Computed values

formula  symmetry  functional  formation energy [eV atom⁻¹]
trigonal CsKSeS  P3m1  WC  -0.96
orthorhombic CaMgSi3  Pmn2_1  PET-MAD-S 1.6 (machine-learned potential)  -0.12